Calculated properties

We ran TASK on C_O + H near the interface of amorphous HfO$_{2}$ on amorphous InGaZnO$_{4}$ (distance from interface 1 into the amorphous InGaZnO$_{4}$: 3.1 Å) (remark: one site in one model; a metastable level in HSE06; the glass itself may hold the carrier; its depth differs with its charge; the same calculation in HSE06 missed its lab check) and found that its thermodynamic charge-state transition energy (+1/0) measured from the valence band top of amorphous InGaZnO$_{4}$ is 2.40 eV.

When interstitial O near the interface of amorphous SiO$_{2}$ on amorphous InGaZnO$_{4}$ (model 2) (6.3 Å into the amorphous InGaZnO4 from interface 2, bonded to 1 Ga + 1 In + 1 Zn at charge +2, bonded to 1 Ga + 1 In + 1 Zn at charge -2) is calculated with TASK (remark: one site in one model; one charge is only metastable; the glass itself may hold the carrier; the same calculation in HSE06 missed its lab check), the thermodynamic charge-state transition energy (+2/+1) measured from the valence band top of amorphous InGaZnO$_{4}$ is -0.60 eV.

We ran TASK on N on O's site near the interface of amorphous Al2O3 on amorphous InGaZnO4 (2.6 Å into the amorphous Al2O3 from interface 2, at a site bonded to 2 Al) (remark: one site in one model; a metastable level in HSE06; the glass itself may hold the carrier; not converged with the cell's size; its depth differs with its charge; the same calculation in HSE06 missed its lab check) and found that its thermodynamic charge-state transition energy (+2/+1) measured from the valence band top of amorphous InGaZnO$_{4}$ is 0.39 eV.